Calculations on BiI2Br in P1 with DFT-LDA yield a calculated E$_{g}$ of 2.14 eV. With DFT (r2SCAN), we obtain for Y6SiAs2Se3 in C2/m a DOS within ~0.4 eV of E$_{F}$ of 0.275 states/eV per atom. With BLYP, we obtain for Cd1 Pb1 S4 Sn2 in P4/mmm a heat of formation of -0.52 eV per atom. With rev-vdW-DF2, we obtain for the S$_{N}$ defect in antiperovskite PdCu$_{3}$N (substitution level 1/8) (remark: doubtful: it includes the strain energy of another functional's geometry) a substitution energy E$_{sub}$ of 1.09 eV. With hybrid DFT (HSE06), we obtain for the neutral Zr$_{i}$ defect in C2 Ga1 Ge1 Zr4 in P$\bar{6}$m2 (calculated in a cell of 32 atoms) a DOS within ~0.4 eV of E$_{F}$ of 0.315 states/eV per atom. Calculations on a (010) slab of As4 Ca3 Zn2 in C2/m (d$_{slab}$ = 8.2 Å) with MS-B86bl yield an ionization potential (IP) of 3.43 eV. Calculations on the Ge$_{P}$ defect in Ag2 Cu1 P1 S4 in I$\bar{4}$ (substitution level 1/4) with hybrid DFT (HSE06) yield a calculated maximum gap around the Fermi energy of 2.343 eV and a calculated gap between the highest occupied and lowest unoccupied levels of 0.000 eV. With hybrid DFT (HSE06), we obtain for Sc2ZrCoCu2Al3 in Amm2 a DOS within ~0.2 eV of E$_{F}$ of 0.687 states/eV per atom. With BEEF-vdW, we obtain for F1 O1 Pu1 in P4/nmm (remark: doubtful) a DOS within ~0.4 eV of E$_{F}$ of 1.326 states/eV per atom and a DOS spin polarization near E$_{F}$ of 100 %. With DFT (PBEsol), we obtain for Cd4 S1 Se1 Te2 in Amm2 a conduction-band effective mass of 0.05 m_e. With r2SCAN-L, we obtain for Zn6SiGe2O12 in P1 a hole effective mass (harmonic mean over directions) of 3.601 m_e. Calculations on Fe3 Mn5 Nb8 in Pm$\bar{3}$m with HISS yield a DOS within ~0.4 eV of E$_{F}$ of 0.375 states/eV per atom, a DOS spin polarization near E$_{F}$ of 31.42 % and a largest on-site spin moment of 2.466 μB. Calculations on Al2 Ce1 Ge2 in P$\bar{3}$m1 with hybrid DFT (HSE06) yield a calculated E$_{g}$ of 0.00 eV. Calculations on Sc7NiI12 in R-3 with B1WC (remark: doubtful) yield a calculated maximum gap around the Fermi energy of 1.086 eV. Calculations on a slab model of the (100) surface of Au3 Ba1 Ge1 (slab thickness of about 12 Å, indexed in the ordered cell, Au atoms nearest the surface replaced with Cu) with DFT (PBEsol) yield an E$_{vac}$ − E$_{F}$ of 3.37 eV. Calculations on a (001) slab of Ca1 In2 Ni1 in Cmcm (d$_{slab}$ = 3.8 Å) with HSEsol (remark: doubtful: it includes the strain energy of another functional's geometry) yield a specific surface energy of 1.27 J/m2. Calculations on Ba1 Cu1 O7 Si2 Sr1 in P2$_{1}$ with DFT (PBEsol) yield an aggregate compressional wave velocity V$_{P}$ of 5.758 km s⁻¹, a shear sound speed (polycrystalline) of 3.060 km s⁻¹ and a θ$_{D}$ from elastic constants of 418.7 K. With optB88-vdW, we obtain for the Lu$_{Sc}$ defect in In1 Ni2 Sc1 in Fm$\bar{3}$m (substitution level 1/8) a DOS within ~0.4 eV of E$_{F}$ of 0.674 states/eV per atom. With DFT (r2SCAN), we obtain for In2Al3P5 in C2 a heat of formation of -0.60 eV per atom. Calculations on the Pt$_{Ti}$ defect (site 1 of 2) in Ni3Ti-type TiPd$_{3}$ (substitution level 1/12) with DFT (r2SCAN) (remark: doubtful) yield a substitution energy E$_{sub}$ of 2.50 eV. Calculations on the Ge$_{In}$ defect (site 1 of 2) in Al1 Ga1 In1 Sb3 in P3m1 (substitution level 1/6) with DFT-LDA (remark: doubtful: it includes the strain energy of another functional's geometry) yield a substitution energy E$_{sub}$ of 0.79 eV. With DFT (r2SCAN), we obtain for a (010) slab of ordered CdS$_{0.75}$Te$_{0.25}$ in Cm (d$_{slab}$ = 4.2 Å) a CBM depth below vacuum of 3.46 eV. With WC, we obtain for a (100) slab of Ir1 Mg1 Pt1 Ti1 in I$\bar{4}$m2 (d$_{slab}$ = 10.3 Å) an E$_{vac}$ − E$_{F}$ of 4.44 eV. Calculations on the Mg$_{In}$ defect (10-fold site) in In5 Rh1 in I4/mcm (substitution level 1/20) with hybrid DFT (HSE06) (remark: doubtful: it includes the strain energy of another functional's geometry) yield a substitution energy E$_{sub}$ of -0.35 eV.